{"compound": "Sn2GeSi", "space_group": "Cm", "system": "(010) surface, 5.5 Å film", "method": "revPBE", "E_vac − EF [eV]": 4.15}
{"compound": "Rb2PtS2", "space_group": "Immm", "system": "(100) surface, 7.4 Å film", "method": "DFT-LDA", "E_vac − EF [eV]": 3.14}
{"compound": "YAuPb (110)", "space_group": "F-43m", "system": "film thickness 11.9 Å", "method": "revPBE", "E_vac − EF [eV]": 3.74}
{"compound": "CoCuAs4", "space_group": "P-1", "system": "(110) surface, 5.8 Å film", "method": "DFT (PBE)", "E_vac − EF [eV]": 4.68}
{"compound": "SrB6 (110)", "space_group": "Pm-3m", "system": "film thickness 8.9 Å", "experimental value": "SrB6 (Pm-3m): work function = 2.67 eV (thermionic emitter)", "method": "hybrid DFT (HSE06)", "remark": "doubtful", "E_vac − EF [eV]": 4.97}
{"compound": "MoFe (010)", "space_group": "Cmme", "system": "film thickness 8.3 Å", "method": "DFT (PBEsol)", "E_vac − EF [eV]": 4.68}
{"compound": "HfZr2N3 (010)", "space_group": "Pmmn", "system": "film thickness 9.2 Å", "method": "DFT (PBE)", "E_vac − EF [eV]": 2.15}
{"compound": "AsPTe3", "system": "neutral P vacancy in a sheet, 30-atom cell", "method": "revPBE+D3(BJ)", "E_vac − EF [eV]": 4.67}